Calculated properties

Formula & Case & Method & Remark & Residual outward E_trans of escaped HfF₂O(OH) (est., E_recoil = 17.33 eV) [eV] & Residual outward E_trans of escaped HfF₂O(OH) (est., E_recoil = 21.9 eV) [eV] & Residual outward E_trans of escaped HfF₂O(OH) (est., E_recoil = 28.75 eV) [eV] \\
\hline
amorphous HfO₂ surface with 6.7 nm⁻² OH, modified by OH→F replacement at 5.0 nm⁻² & recoil ejection of HfF from the surface, HfF kicked as a whole normal to and out of the surface, 3 Hf-O and 2 Hf-F bonds to the surface, Hf lying 1.91 Å below the top atom, 1.19 nm² lateral cell, 0 K & r2SCAN molecular dynamics & not checked against measurements; a learned potential made the glass & 0.84 & 3.54 & 8.01 \\